Computed values

Task: estimate the r2SCAN result for cubic perovskite CsHgF3 [Pm-3m].
Answer: computed band gap 1.1 eV

Task: estimate the PBEsol result for trigonal Cs2TiF6 [P-3m1] (uniaxial strain ∥ [1-100]: -2.4%).
Answer: E_strain 1.374 meV per atom and axial stress under uniaxial loading (tensile positive) -0.824 GPa

Q: What does PBEsol give for tetragonal CdCuO2 [P4/mmm]?
A: The DOS within ~0.2 eV of EF is 0.582 states/eV per atom, the ⟨vF⟩ is 3.526 10⁵ m/s, the Hill shear modulus is 39.57 GPa, the VRH Young's modulus is 109.8 GPa, the elastic modulus C11 is 218.3 GPa and the elastic modulus C12 is 130.3 GPa.

Task: estimate the WC result for LiMnF3 [R-3c] (remark: not the ground state; doubtful: it includes the strain energy of another functional's geometry).
Answer: relative energy E_rel (reference: Pccn structure) 31.21 meV per atom

Task: estimate the PBEsol result for tetragonal BaPd2P2 [P4/mmm] (P = 2 GPa).
Answer: mean atomic volume 19 A^3/atom

Task: estimate the LDA result for a sheet of SbNbTe4 (remark: doubtful).
Answer: work function 4.6 eV

Task: estimate the PBE+U result for monoclinic Ba2FeAl2O6 [C2/m].
Answer: E_form -2.7 eV atom⁻¹

Task: estimate the HSE06@PBE result for orthorhombic W3MoSe8 [Pmm2] (+1.5% isotropic strain within the (010) plane).
Answer: computed minimum direct energy gap 1.579 eV